Formula  Symmetry  Case  Method  Remark  Result
Cl_O in low-density a-InGaZnO4 (4.75 g/cm³)  -  O position, pre-defect bond distances (Å): 1.88 (Ga), 2.01 (Zn), 2.26 (In), 2.45 (In), EC − EF = 0, ref. ½Cl2 and ½O2  HISS  a learned potential made the glass; not checked against measurements; one site in one model  defect formation energy, q = +1 2.26 eV; defect formation energy, q = -1 1.73 eV
CC(O)CO adsorbed on the Mo(111) surface  -  -  RPBE//rev-vdW-DF2  the same calculation in rev-vdW-DF2 missed its lab check  reaction energy to form it from the gases CH4, H2O and H2 4.46 eV
CH3CHC(O)CHCHCHC adsorbed on the Ir(111) surface  -  -  RPBE//rev-vdW-DF2  the same calculation in rev-vdW-DF2 missed its lab check  reaction energy to form it from the gases CH4, H2O and H2 8.98 eV
Co(tmeda)Cl adsorbed on Al/Co-terminated CoAl(110)  -  tmeda: tetramethylethylenediamine  RPBE//rev-vdW-DF2  the same calculation in rev-vdW-DF2 missed its lab check; some starts fell apart, so it may be short-lived  formation energy relative to Co(s), CH4(g), NH3(g), HCl(g) and H2(g) 6.69 eV
ZrBr2 adsorbed on Si-terminated ZrSi2(021) (axes c < a < b)  -  -  r2SCAN+rVV10//rev-vdW-DF2  the same calculation in rev-vdW-DF2 missed its lab check  formation energy w.r.t. Zr(s) + HBr(g) + H2(g) -4.95 eV
Al(CH3CH(CH2)CH3)(acac) adsorbed on Al/Sc-terminated Al3Sc(111)  -  acac: acetylacetonate  RPBE//rev-vdW-DF2  the same calculation in rev-vdW-DF2 missed its lab check  energy of formation from Al(s), CH4(g), H2O(g) and H2(g) 8.20 eV
H_i in a-In-Ga-Zn-O (In:Ga:Zn = 5:1:3)  -  mean over sites, Fermi level at the conduction band minimum, against ½H2  DFT-r2SCAN  a learned potential made the glass; not checked against measurements; some of its traps are shallow in r2SCAN, and may ionise in a larger cell  defect formation energy, q = -1 1.03 eV
N-for-O substitution in amorphous Ga-Zn oxide with 1 Ga to every 2 Zn  -  O site initially coordinated by four Zn (1.96, 1.97, 1.99, 2.00 Å), Fermi level at the CBM, chemical potentials from ½N2 and ½O2  HISS  a learned potential made the glass; not checked against measurements, and a related check on crystals missed; one site in one model  defect formation energy, q = +1 7.36 eV; defect formation energy, q = -1 3.62 eV
F on O's site in amorphous In-Ga oxide (In:Ga = 1:2)  -  at an O site originally bonded to Ga at 1.86 Å, Ga at 1.87 Å, Ga at 2.06 Å, Fermi level at the conduction band minimum, against ½F2 and ½O2  HISS  a learned potential made the glass; not checked against measurements; one site in one model; includes a lasting rearrangement of the glass  defect formation energy, q = -1 1.00 eV
CCHCCHC(ads) on O-precovered Ru(0001) with an O areal density of 9.8 × 10^14 cm⁻²  -  slab cell with a surface area of 1.02 nm²  optB88-vdW//rev-vdW-DF2  the same calculation in rev-vdW-DF2 missed its lab check on clean surfaces; the layer rearranges into a higher form than its reference, and a lower one may exist  E_f (vs. CH4(g), H2(g)) 7.19 eV; change in adsorbate binding energy from the clean surface (positive = weakened, negative = strengthened) 1.99 eV
H interstitial near the amorphous Al2O3/bixbyite In2O3(001) interface  -  7.3 Å into the bixbyite In2O3 from interface 1, bonded to 1 O at charge +1, bonded to 2 In at charge -1, Fermi level at the VBM of bixbyite In2O3, against H2 molecules  DFT-r2SCAN  one site in one model; not checked against measurements  formation energy (q = 0) 2.45 eV; formation energy (q = -1) 4.07 eV
interface-adjacent O vacancy in the SiO2/4H-SiC(11-20) heterostructure  -  2.0 Å into the amorphous SiO2 from interface 1, at a site bonded to 2 Si, Fermi level at the VBM of 4H-SiC, against O2 molecules  HISS  one site in one model; the carrier is trapped on other atoms nearby; not checked against measurements  formation energy (q = -1) 9.50 eV
Ta(CH3)3Cl adsorbed on the N-terminated (10-11) surface of ε-TaN  -  -  optB88-vdW//rev-vdW-DF2  the same calculation in rev-vdW-DF2 missed its lab check; some starts fell apart, so it may be short-lived  energy of formation from Ta(s), CH4(g), HCl(g) and H2(g) -1.69 eV
SiH2CH3 adsorbed on Cu(111)  -  -  optB88-vdW//rev-vdW-DF2  the same calculation in rev-vdW-DF2 missed its lab check  reaction energy to form it from the gases CH4, SiH4 and H2 -0.25 eV
NiH(tmeda)Cl adsorbed on Ni(111)  -  tmeda: tetramethylethylenediamine  rev-vdW-DF2  this method missed its lab check; some starts fell apart, so it may be short-lived  formation energy relative to Ni(s), CH4(g), NH3(g), HCl(g) and H2(g) 2.56 eV
CH3CCHC adsorbed on the Co(0001) surface  -  -  r2SCAN+rVV10//rev-vdW-DF2  the same calculation in rev-vdW-DF2 missed its lab check  E_f (vs. CH4(g), H2(g)) 4.82 eV
CHOH adsorbed on Si-terminated MnP-type RhSi(011) (axes b < a < c)  -  -  optB88-vdW//rev-vdW-DF2  the same calculation in rev-vdW-DF2 missed its lab check  reaction energy to form it from the gases CH4, H2O and H2 1.51 eV
CH2C(C)O adsorbed on the Pt(111) surface  -  -  RPBE//rev-vdW-DF2  the same calculation in rev-vdW-DF2 missed its lab check  reaction energy to form it from the gases CH4, H2O and H2 4.98 eV
Al(C2H5)2 on Al/Rh-terminated RhAl(110)  -  -  RPBE//rev-vdW-DF2  the same calculation in rev-vdW-DF2 missed its lab check  formation energy w.r.t. Al(s) + CH4(g) + H2(g) 2.57 eV
interstitial Cl in amorphous In-Ga-Zn oxide (In:Ga:Zn = 2:2:1)  -  at a site where it rests at charge -1 as a chloride ion, with Cl bonded to Ga at 2.48 Å, In at 2.61 Å, In at 2.95 Å, Fermi level at the conduction band minimum, against ½Cl2  HSE06 (relaxed in HSE06)  a learned potential made the glass; not checked against measurements; one site in one model  defect formation energy, q = -1 -0.36 eV
cyclo[CCCH2CH2CCCH2CH] adsorbed on Rh(211)  -  -  optB88-vdW//rev-vdW-DF2  the same calculation in rev-vdW-DF2 missed its lab check  E_f (vs. CH4(g), H2(g)) 7.26 eV
SiCl2N(CH3)2 adsorbed on Si-terminated IrSi(011) (axes b < a < c)  -  -  rev-vdW-DF2  this method missed its lab check  formation energy referenced to gas-phase CH4, NH3, SiH4, HCl and H2 -2.70 eV
Ti_Hf near the a-HfO2/a-SiO2 interface  -  0.4 Å into the amorphous HfO2 from interface 2, at a site bonded to 7 O, Fermi level at the VBM of amorphous HfO2, against hcp Ti and hcp Hf  DFT-HSE06  one site in one model; not converged with the cell's size; a hybrid's energy for a metal is a doubtful reference; not checked against measurements  formation energy (q = -1) 4.75 eV
oxygen vacancy (V_O) close to the interface between amorphous HfO2 and amorphous InGaZn4O7  -  0.6 Å from interface 1 in a-InGaZn4O7, coordinated by 1 Ga, 1 Hf and 1 Zn, EF at the a-InGaZn4O7 VBM, chemical potential referenced to O2 molecules  DFT-r2SCAN  one site in one model; not checked against measurements  formation energy (q = 0) 4.83 eV
amorphous indium zinc oxide (In:Zn = 1:5 in atomic ratio) with interstitial fluorine  -  site where it relaxes to a fluoride ion in the -1 charge state, d(F–Zn) = 2.07, 2.10, 2.31 Å, EF = EC, μ_F = ½E(F2)  DFT-r2SCAN  a learned potential made the glass; not checked against measurements; one site in one model  defect formation energy, q = -1 -2.56 eV
ZrB2  P6/mmm  neutral zirconium vacancy, element-rich limits at μi = μi(pure element) or where a vacancy formation energy reaches zero, other compounds neglected  DFT-r2SCAN  not checked against measurements; may not be converged with the cell's size  Zr-rich formation energy 5.22 eV; B-rich formation energy 2.02 eV
COH adsorbed on Si-terminated PtSi(011) (axes b < a < c)  -  -  rev-vdW-DF2  this method missed its lab check; the surface itself rearranges  reaction energy to form it from the gases CH4, H2O and H2 2.57 eV
amorphous gallium zinc oxide (Ga:Zn = 1:1 in atomic ratio) with interstitial fluorine  -  site where it relaxes to a fluoride ion in the -1 charge state, F coordinated to Ga (1.88 Å) and Zn (2.15 Å), Fermi level at the CBM, relative to ½F2  HSE06 (relaxed in HSE06)  a learned potential made the glass; not checked against measurements; one site in one model  defect formation energy, q = -1 -3.85 eV
adsorbed CH2NC on Ni–Si-terminated NiSi(010) (lattice constants ordered b < a < c)  -  -  optB88-vdW//rev-vdW-DF2  the same calculation in rev-vdW-DF2 missed its lab check  reaction energy to form it from the gases CH4, NH3 and H2 2.66 eV
(CH3)3CN adsorbed on Si-terminated hexagonal MoSi2(10-11)  -  -  optB88-vdW//rev-vdW-DF2  the same calculation in rev-vdW-DF2 missed its lab check  reaction energy to form it from the gases CH4, NH3 and H2 1.57 eV
an O vacancy holding one H in amorphous In-Ga-Zn oxide (In:Ga:Zn = 1:4:1)  -  mean over 3 sites with 2 Ga + 1 Zn around the site, Fermi level at the conduction band minimum, against ½O2 and ½H2  DFT-HSE06  a learned potential made the glass; not checked against measurements; some of its traps are shallow in r2SCAN, and may ionise in a larger cell  defect formation energy, q = -1 4.59 eV
atomic N adsorbed on Si-terminated C54-TiSi2(111)  -  -  rev-vdW-DF2  this method missed its lab check  E_f (vs. NH3(g), H2(g)) -0.39 eV